Within DD-r2SCAN, a substitutional silicon impurity at the hafnium site adjacent to a substitutional niobium impurity at the hafnium site in monoclinic HfO₂ (N↑ − N↓ equivalent to 1 μB at q = 0 and 2 μB at q = -1, higher-lying local minimum at q = 0) (remark: the host also self-traps holes; such values missed their lab check) is found to have a spectral width of the emission at T = 0 K (h⁺ capture, initial q = -1) of 0.55 eV.

Within HISS, a carbon self-interstitial adjacent to a substitutional phosphorus impurity at the carbon site in 4H-SiC (space group P6₃mc) (C(h) site, total magnetization 1 μ_B (q = 0) and 0 μ_B (q = -1)) (remark: such values missed their lab check) is found to have a luminescence band width at 0 K for capture of an electron by the defect with charge 0 of 0.37 eV and a spectral width of the emission at T = 0 K (h⁺ capture, initial q = -1) of 0.44 eV.